r2SCAN run on W7Ni in #229 finished: density of states within about 0.2 eV of the Fermi energy = 0.582 states/eV per atom
v2-sregTM run on Ni5Ag2Sn in #139, keeping the Ni5Cu2Sn lattice finished: density of states within about 0.2 eV of the Fermi energy = 0.865 states/eV per atom